First-principles data

Zr₂PtGe₂ (C2/m); DFT-r2SCAN; avg. distance from Zr to its 8 NNs 2.927 angstrom